DFT results

According to r2SCAN, a vacancy of Ga next to interstitial F in wurtzite GaN in P63mc (charge -2) (remark: such values missed their lab check) has an initial-state shift in N 1s core-electron binding energy (ΔCEBE) from its perfect-crystal value, for a single atom 1.5 Å from the defect center of 1.26 eV, an initial-state N 1s core-level binding-energy shift relative to the perfect crystal, averaged over 3 atoms 2.6 Å from the defect center of -2.33 eV, an initial-state shift in N 1s core-electron binding energy (ΔCEBE) from its perfect-crystal value, for a single atom 3.2 Å from the defect center of -0.60 eV and an initial-state N 1s core-level binding-energy shift relative to the perfect crystal, averaged over 2 atoms 3.3 Å from the defect center of -0.52 eV.

At the r2SCAN level, a defect pair of a vacancy on the O sublattice and antisite N on the O sublattice in sinoite (Si2N2O) (in the q = +1 charge state) (remark: such values missed their lab check) shows an initial-state shift in N 1s core-electron binding energy (ΔCEBE) from its perfect-crystal value, for a single atom 1.7 Å from the defect center of -1.78 eV, an initial-state N 1s core-level binding-energy shift relative to the perfect crystal, averaged over 2 atoms 2.2 Å from the defect center of 1.12 eV, an initial-state N 1s core-level binding-energy shift relative to the perfect crystal, averaged over 2 atoms 2.7 Å from the defect center of 0.26 eV, an initial-state N 1s core-level binding-energy shift relative to the perfect crystal, averaged over 2 atoms 3.4 Å from the defect center of 1.56 eV, an initial-state N 1s core-level binding-energy shift relative to the perfect crystal, averaged over 2 atoms 3.7 Å from the defect center of 0.09 eV and an initial-state shift in O 1s core-electron binding energy (ΔCEBE) from its perfect-crystal value, for a single atom 3.7 Å from the defect center of 0.78 eV.

At the r2SCAN level, a Cl-for-N substitution in wurtzite AlN in #186 (in the q = +2 charge state) (remark: such values missed their lab check) shows an initial-state N 1s core-level binding energy shift relative to the pristine crystal, averaged over 3 atoms at 3.1 Å from the defect center (lower value of 2 inequivalent site types at that distance) of 0.93 eV, a mean N 1s BE shift vs. defect-free bulk in the initial-state approximation (6 atoms 3.1 Å from the defect centre, higher-valued of 2 groups at this distance) of 1.07 eV, an initial-state N 1s core-level binding-energy shift relative to the perfect crystal, averaged over 3 atoms 3.2 Å from the defect center of 1.13 eV and an initial-state shift in N 1s core-electron binding energy (ΔCEBE) from its perfect-crystal value, for a single atom 4.7 Å from the defect center of 1.44 eV.

At the r2SCAN level, a defect pair of a vacancy on the N sublattice and a Ge-for-Si substitution in beta-Si3N4 in #176 (q = +1, 3-fold coordinated N site, host N–Si bond lengths 1.73–1.74 Å) (remark: such values missed their lab check) shows an initial-state N 1s core-level binding energy shift relative to the pristine crystal, averaged over 2 atoms at 2.3 Å from the defect center (lower value of 2 inequivalent site types at that distance) of 0.27 eV, an initial-state N 1s core-level binding energy shift relative to the pristine crystal for an atom 2.3 Å from the defect center (higher value of 2 inequivalent site types at that distance) of 0.45 eV, an initial-state N 1s core-level binding-energy shift relative to the perfect crystal, averaged over 2 atoms 2.9 Å from the defect center of 0.56 eV, an initial-state N 1s BE shift vs. pristine bulk (one atom at 3.0 Å from the defect center, lower-valued of 2 distinct environments there) of 0.52 eV, an initial-state N 1s core-level binding energy shift relative to the pristine crystal for an atom 3.0 Å from the defect center (higher value of 2 inequivalent site types at that distance) of 0.77 eV and an initial-state shift in N 1s core-electron binding energy (ΔCEBE) from its perfect-crystal value, for a single atom 3.3 Å from the defect center of 0.91 eV.